At the LDA level, cesium strontium bromide (CsSrBr3) (Pnma) shows a cell volume per atom of 37 Å³ per atom.
According to PBE+D3(BJ), SnReSSe3 (P3m1) has a cell volume per atom of 22 Å³ per atom.
At the revPBE+D3(BJ) level, MgZnO2 (R-3m) shows a cell volume per atom of 10 Å³ per atom.
According to PBE, LaCeNiO4 (I4mm) ((001) plane strained biaxially by -1.5%) (remark: doubtful) has a cell volume per atom of 13 Å³ per atom.